Crystal, Case, Theory, Remark, Result
TiN(100) at zero adsorbate coverage, "etch step *Ti + *NH2 + HF(g) → *Ti-F + NH3(g) (HF turning NH2 into NH3; once the site has reacted with 2 HF), 1.16 nm^2 surface supercell", RPBE//r²SCAN+rVV10, not checked against measurements; other bonds change too, "energy of the separated products relative to the separated reactants, at the most favourable site found -0.72 eV"
rutile titanium dioxide, "Cr on the Ti site, total spin moment of 0 μB in the +2 charge state and 1 μB in the +1 charge state", DD-r²SCAN, depends on the cell's size; the host itself traps this carrier about as well, trap level Et − Ev (+2/+1) 0.53 eV; trap depth Ec − Et (+2/+1) 2.94 eV